Computed values

[r2SCAN+D3(BJ)] triclinic Zr3Se2S4 [P-1, no. 2], +1% biaxial (001) strain at constant perpendicular cell length (remark: doubtful): mean electron effective mass = 0.66 m_e
[DFT-PBEsol] orthorhombic AlPb2NbO6 [Pmm2, no. 25] (remark: doubtful): mean electron effective mass = 1.06 m_e
[DFT-PBE] cinnabar-type HgTe: mean electron effective mass = 0.51 m_e; vs observed: HgTe (zincblende, F-43m): electron mass = 0.028 m_e
[DFT-PBEsol] AlInN2 [P4/mmm], on the lattice of ScInN2: mean electron effective mass = 0.11 m_e
[DFT-PBE] trigonal LaScO3 [P3m1, no. 156]: mean electron effective mass = 1.83 m_e
[PBE+D3(BJ)] cubic Na3BiSe3 [P2_13, no. 198]: mean electron effective mass = 0.90 m_e
[DFT (LDA)] monoclinic Cd6Se5Te [Cm, no. 8] (remark: doubtful: the gap is so narrow that the bands may be inverted): mean electron effective mass = 0.04 m_e
[DFT-PBEsol] β-Zr2N2S, [1-100]–[11-20] shear strain: +0.75%: mean electron effective mass = 0.42 m_e
[DFT-r2SCAN] SnCdO2 [P4mm], on the lattice of SnMgO2: mean electron effective mass = 0.35 m_e
[DFT-PBEsol] Sr2HfTiO6 [P4/mmm]: mean electron effective mass = 0.65 m_e
[mBJ] BaSnHfZrO6 [I-4] (remark: doubtful): mean electron effective mass = 0.58 m_e
[rSCAN] monoclinic InGa3Al3As7 [Cm, no. 8], lattice fixed to that of InGa3Al3P7 (remark: doubtful): mean electron effective mass = 0.32 m_e
[DFT-PBEsol] orthorhombic HfZr2SiO8 [Pmmm, no. 47], at p = 7.5 GPa: mean electron effective mass = 0.58 m_e
[WC] ZrSnS4, two-dimensional crystal, biaxial in-plane strain ε = +0.5% (remark: doubtful: the gap is so narrow that the bands may be inverted): mean electron effective mass = 0.38 m_e
[DFT (LDA)] tetragonal TiOF2 [P4/mmm, no. 123], at p = 4.5 GPa (remark: doubtful): mean electron effective mass = 1.27 m_e
[DFT (LDA)] monoclinic Mg3Zn3SSe5 [Cm, no. 8], +2.25% biaxial (001) strain at constant perpendicular cell length: mean electron effective mass = 0.13 m_e
[DFT-PBEsol] tetragonal BaSrTi2O6 [P4/mmm, no. 123], +3% biaxial (001) strain at constant perpendicular cell length: mean electron effective mass = 0.59 m_e
[mBJ] orthorhombic LaScAl2O6 [Imm2, no. 44]: mean electron effective mass = 4.48 m_e
[RPBE] Hg3Zn2CdS3Se3 [P31m]: mean electron effective mass = 0.04 m_e
[DFT-PBE] monoclinic Na2CO3 [C2/m, no. 12]: mean electron effective mass = 0.61 m_e
[AM05] GaLuO3 [R3c]: mean electron effective mass = 0.36 m_e
[DFT-PBE] cubic PbSrTiZrO6 [F-43m, no. 216] (remark: doubtful): mean electron effective mass = 0.65 m_e
[GFN1-xTB (tight binding)] GeSi9 [R3m], +2% uniaxial strain along [1-100], other dimensions held: mean electron effective mass = 0.34 m_e
[DFT-PBE] monoclinic Pb8Cd2S5Te5 [Cm, no. 8], uniaxial [100] strain of +2%: mean electron effective mass = 0.28 m_e